- Ca2MgTe3 in P63/mmc, (0001) surface: r2SCAN+rVV10 surface formation energy 0.67 J m-2